Simulation summary

[HSE06] SnS in #36, pressurized to 1 GPa: theoretical bandgap energy = 1.17 eV; vs measured: SnS (Pnma) at ambient pressure: band gap = 1.08 eV (300 K, optical absorption)
[r2SCAN] Ti2In in #63, (001) in-plane biaxial strain of -0.75%: longest In–neighbour distance in the first coordination sphere = 3.110 angstrom, strain perpendicular to the (001) plane = 0.399 %